DFT results

CaGe<sub>2</sub>P<sub>2</sub> (R-3m) ((0001) in-plane biaxial strain of -0.8%) was studied in PBEsol, where its DOS within ~0.2 eV of E<sub>F</sub> equals 0.098 states/eV per atom, its strain energy equals 1.341 meV/atom and its direction-averaged in-plane stress σ<sub>ip</sub> (positive for tension) equals -1.247 GPa.
the molybdenum gallium carbide Mo<sub>2</sub>GaC (P-6m2) (strained +0.75% in shear between [1-100] and [11-20]) was studied in r²SCAN (remark: doubtful: the average over energy may be far from the value at the Fermi level itself, and can even change the other way), where its DOS within ~0.2 eV of E<sub>F</sub> equals 0.550 states/eV per atom.